First-principles data

| compound | system | theory | remark | result |
|---|---|---|---|---|
| single gas-phase pair of neutral Se and Rh atoms | lowest-lying state found, measured from the free-atom dissociation limit | scalar-relativistic r2SCAN | not checked against measurements | interatomic potential at 0.7 Å 715.7 eV; interatomic potential at 0.8 Å 441.2 eV; interatomic potential at 0.9 Å 276.5 eV; interatomic potential at 1 Å 171.7 eV; interatomic potential at 1.1 Å 104.9 eV; interatomic potential at 1.2 Å 63.79 eV |
| Re on Mo's site in free-standing monolayer MoS2 (2H) under 2% biaxial tension | - | rev-vdW-DF2 | - | favored charge state with the Fermi energy at the gap centre 1 e |
| gaseous RuMe | name: methylruthenium | ωB97M-V//ωB97X-D3(BJ) | - | ground-state 2S + 1 value 4 |
| CHCHCHCHCHC adsorbed on Ru/Si-terminated CsCl-type RuSi(110) | - | RPBE//rev-vdW-DF2 | the same calculation in rev-vdW-DF2 missed its lab check | formation energy relative to CH4(g) and H2(g) 9.41 eV |
| asymmetric 80° boundary between (-8 5 3 1)- and (1 3 -4 -11)-terminated grains of hcp Ru | - | PBEsol | not checked against measurements | grain boundary energy 1.86 J/m^2 |
| vapor-phase RuF3(NH2) splitting into neutral RuF3 and NH2 fragments | - | PBE0-D3(BJ)//ωB97X-D3(BJ) | not checked against measurements; a ground state's spin is unsure | dissociation energy at 0 K 2.49 eV |
| gas-phase reaction MoCl5 + Si(NH2)3 → MoCl4 + SiCl(NH2)3 | second reactant: a molecular model of a K centre, which is a threefold Si with an unpaired electron; surface modeled: silicon nitride | PBE0-D3(BJ)//ωB97X-D3(BJ) | not checked against measurements; the pair has a much lower bound form, so the molecule may stay on the site instead | enthalpy of reaction at 298 K -310.9 kJ mol⁻¹ |
| an adlayer of atomic Al on Al-terminated Ni2Al3(10-11) | 1.21 nm² cell | optB88-vdW//rev-vdW-DF2 | not checked against measurements; the program warned about an electronic state | average formation energy per adsorbate with respect to solid Al, 6.6 adsorbates/nm² -0.11 eV; average formation energy per adsorbate with respect to solid Al, 8.3 adsorbates/nm² -0.12 eV; average formation energy per adsorbate with respect to solid Al, 10.8 adsorbates/nm² -0.09 eV; average formation energy per adsorbate with respect to solid Al, 12.4 adsorbates/nm² -0.08 eV |
| gaseous IrF(CO)3 | name: tricarbonylfluoroiridium | B2GP-PLYP-D3(BJ)//ωB97X-D3(BJ) | not checked against measurements | ionization energy without geometry relaxation 9.43 eV; adiabatic ionisation potential (AIP) 9.34 eV; electron affinity (vertical) 1.15 eV; adiabatic electron affinity (EA_a) 1.41 eV; vertical detachment energy of the anion 1.49 eV |
| gaseous SiFClBr2 | name: dibromochlorofluorosilane | CCSD(T)//ωB97X-D3(BJ) | not checked against measurements | adiabatic electron affinity (EA_a) 0.92 eV; vertical detachment energy of the anion 2.76 eV |
| P21/c HfO2 with 3.12% of the cations replaced by Si | fully relaxed Hf31SiO64 supercell, one special quasi-random structure | HSE06 | not checked against measurements | mean electronic dielectric constant 4.23 |
| clean NiSi(010) (Pnma setting, b the shortest axis) | F atom (bonded to Mo, and to Si of the surface; one of 2 alike) of intact adsorbed MoF6, surface coverage 0.89 nm⁻² | RPBE ΔSCF on r2SCAN+rVV10 geometries | its lab check passed, but had no case like this; the thin slab distorts; the surface is metastable, as it has a lower form; partly dissociated, with a bond stretched by over 18%; at best metastable, as a reacted form is lower | F 1s core-level binding energy relative to E_F (calibrated against one experimental peak) 685.87 eV |
| bare W(110) | HfCl4 adsorbed on a full inhibitor layer of 1,2,4-triazole (bound by triazole → C2H3N3*; 2.7 per nm²), 1.48 nm² cell | optB88-vdW//r2SCAN+rVV10 | not checked against measurements | adsorption energy for molecular (undissociated) adsorption, negative if favorable -1.71 eV |
| substitutional Ru at a site 2.5 Å below the Cu(110) surface | - | rev-vdW-DF2 | this method missed its lab check on pure metals | Ru_Cu defect formation energy with chemical potentials from solid Ru and solid Cu 1.15 eV; E_seg (vs. equivalent site 3.7 Å deep, negative when this site is preferred) 0.22 eV |
| the reaction CHC* → CH* + C* on Al/Co-terminated CoAl(110) | - | optB88-vdW//rev-vdW-DF2 | the same calculation in rev-vdW-DF2 missed its lab check | activation barrier relative to the adsorbed reactant 1.55 eV |
| gas-phase reaction MoCl5(NMe3) → MoCl5 + NMe3 | - | r2SCAN-D4//PBE0-D3(BJ) | this method missed its lab check | BDE at 298 K 80.3 kJ mol⁻¹ |
| silicon-I | substitutional Ga neighboring substitutional Al (Ga_{Si}–Al_{Si}), charge -1, spin 1/2, about C3v symmetry, nucleus: Si with 4 Si at 2.35 to 2.36 Å, 3.71 Å from the atom with the most spin, mean of 3 alike | HSE06 | the isotropic part lacks core polarization | ²⁹Si Fermi contact term -20.6 MHz; axial component b of the ²⁹Si hyperfine tensor (A∥ = a + 2b) -4.01 MHz |
| wurtzite AlN with Zr on 12.5% of the cation sites and compensating vacancies on 4.17% of the cation sites | stress-free, one quasi-random Al40Zr6N48 cell, lowest unconstrained path found for polarization reversal in 48 formula units | r2SCAN+rVV10 | not checked against measurements | transition-state energy for polarization switching, relative to the initial polar state 67.0 meV per formula unit |
| bare β-Si3N4(0001) | surface Si atom (bonded to 3 N, and to C of the adsorbate; 0.3 Å below the adsorbate-free surface's top heavy atom) beside the adsorbed product of the step SiMe3(NMe2) → SiMe3* + NMe2*, coverage 0.67 per nm² | r2SCAN+rVV10 | the surface is metastable, as it has a lower form; the product may have lower forms | shortest Si-N bond distance 1.61 Å; longest Si-N bond distance 1.78 Å; silicon–carbon bond distance to the adsorbate 2.18 Å |
| the reaction NH2* → NH* + H* on Rh(111) precovered with 7.9 NH per nm² | 1.01 nm² cell | harmonic transition-state theory on r2SCAN+rVV10//rev-vdW-DF2 | the same calculation in rev-vdW-DF2 missed its lab check on clean surfaces' barriers; the layer rearranges into a higher form than its reference, and a lower one may exist; the barrier may be too high, as the path starts above the reactants' lowest state; the slab's lower magnetic state isn't used | log₁₀ of the forward rate constant k_f (s⁻¹) at 200 °C -0.7; log₁₀ of the forward rate constant k_f (s⁻¹) at 300 °C 1.7; log₁₀ of the forward rate constant k_f (s⁻¹) at 400 °C 3.4 |
| reaction MoCl4* + SiH3* → MoCl3* + SiH3Cl* on the Si-terminated tetragonal MoSi2(112) surface | - | harmonic transition-state theory on rev-vdW-DF2 | this method missed its lab check on barriers; further bonds break past the saddle | base-10 logarithm of the per-site forward rate constant in s⁻¹ at 200 °C and unit coverages 3.9; base-10 logarithm of the per-site forward rate constant in s⁻¹ at 300 °C and unit coverages 5.1; base-10 logarithm of the per-site forward rate constant in s⁻¹ at 400 °C and unit coverages 6.0; log10 of the reverse rate constant in s⁻¹ at 300 °C, per site at unit coverages -3.1 |
| sinoite (disilicon dinitride oxide) | Fe incorporated on the Si sublattice (Fe_{Si}) | r2SCAN | - | Q_Bader(Fe), q = 0 1.69 e; Q_Bader(Fe), q = -1 1.67 e; Q_Bader(Fe), q = -2 1.30 e |
| amorphous In-Ga oxide (In:Ga = 2:1) | Ga atom (neighbours O at 1.77, 1.83, 1.87 and 1.91 Å; nearest metal In at 2.65 Å; 2.71 Å from the defect) at an O vacancy (charge +2; the missing O was bonded to 2 In and 2 Ga; nearest metals Ga at 2.2 Å, In at 2.6 Å, In at 2.7 Å, Ga at 2.7 Å and Ga at 3.4 Å) | HSE06 ΔSCF on r2SCAN geometries | not checked against measurements; a learned potential made the glass; without the cell's charged background, about 0.2 eV higher per unit of positive charge | Ga 2p XPS binding energy shift vs. the mean over Ga atoms in the defect-free film 0.29 eV |
| Nb on W's site in free-standing monolayer WS2 (2H) under 4% biaxial tension | - | r2SCAN+rVV10 | such values missed their lab check | ε(0/-) − E_v 0.47 eV; E_c − ε(0/-) 0.54 eV; vacuum-referenced (0/-1) charge transition level -5.22 eV |